Calculated properties

Q: What does r²SCAN+rVV10 with HSE06 band edges give for a Bi antisite on the Cu site in BiCuO$_{2}$ in P2$_{1}$/m, monoclinic (remark: further charges may be stable)?
A: The E(2+/+) - E$_{VBM}$ is 1.78 eV, the E$_{CBM}$ - E(2+/+) is 0.05 eV, the E(+/0) - E$_{VBM}$ is 1.82 eV and the E$_{CBM}$ - E(+/0) is 0.01 eV.

Task: estimate the r²SCAN with HSE06 band edges result for a Zn vacancy defect in Zn$_{2}$SiO$_{4}$-III (in the growth regime where the defect forms most readily).
Answer: formation energy with the Fermi level at midgap 3.53 eV

Q: What does r²SCAN+U give for the (0001) MnTi$_{4}$(PO$_{4}$)$_{6}$ surface in R$\bar{3}$, rhombohedral (Ti-terminated, with 3 O beneath)?
A: The local moment on the manganese atoms nearest the surface is 4.10 Bohr magnetons.

Task: estimate the r²SCAN with HSE06 band edges result for Mg on Ga's site in InGa3O6 in Cm (site 2a at 0.49 0 0.52, in the growth that favours it most) (remark: The perfect crystal gains by a distortion that a defect or a carrier set off in another calculation, so it is probably unstable at 0 K, and these numbers are for the undistorted form).
Answer: E$_{f}$(q = +2, E$_{F}$ = E$_{VBM}$) 1.27 eV, E$_{f}$(q = 0, E$_{F}$ = E$_{VBM}$) 1.37 eV and E$_{f}$(q = -1, E$_{F}$ = E$_{VBM}$) 2.91 eV

Task: estimate the r2SCAN meta-GGA result for the Ga–Nb antisite pair in wolframite-type GaNbO$_{4}$ (charge: 0).
Answer: defect formation energy E$_{form}$ of a closely spaced antisite pair 0.87 eV

Task: estimate the r2SCAN meta-GGA result for the (10$\bar{1}$0) TiPdGe surface in P$\bar{6}$2m, hexagonal (terminated by half a plane of Pd, with Ge beneath).
Answer: workfunction 4.36 eV

Q: What does r²SCAN+U give for a random solid solution of CaNi$_{0.75}$Fe$_{0.25}$Si$_{2}$O$_{6}$ in C2/c, monoclinic?
A: The volume is 11.0 Å³ per atom.

Task: estimate the r²SCAN+U result for the Fe–Nb antisite pair in FeNbO$_{4}$ in C2/m, monoclinic (charge: 0).
Answer: defect formation energy E$_{form}$ of a closely spaced antisite pair 1.22 eV

Q: What does r²SCAN+rVV10 with HSE06 band edges give for a Hg antisite on the Se site in MgHg$_{2}$Se$_{3}$ in Imm2, orthorhombic (Wyckoff position 4d (0, 0.16, 0.25), growth conditions most favorable for the defect)?
A: The E$_{f}$(q = +2, E$_{F}$ = E$_{VBM}$) is -0.29 eV, the E$_{f}$(q = +1, E$_{F}$ = E$_{VBM}$) is 0.66 eV and the E$_{f}$(q = 0, E$_{F}$ = E$_{VBM}$) is 1.62 eV.

Task: estimate the r2SCAN meta-GGA result for the (110) Ba$_{5}$Mg$_{2}$ surface in Ibam, orthorhombic (terminated by half a plane of Ba, with Mg beneath).
Answer: surface formation energy 0.40 J m-2

Q: What does r²SCAN with HSE06 band edges give for a La vacancy defect in Ruddlesden–Popper BaLa$_{2}$In$_{2}$O$_{7}$ (in the growth regime where the defect forms most readily)?
A: The formation energy with the Fermi level at midgap is 1.17 eV.

Q: What does r²SCAN+rVV10 give for the (101) surface of chalcopyrite MgSnAs2 in I-42d (ending in As over Mg, As and Sn and, on the other side, ending in Mg over As and Sn)?
A: The average surface energy is 0.97 J m-2 and the mean surface stress (f$_{xx}$ + f$_{yy}$)/2 (tension positive) is 1.7 N/m.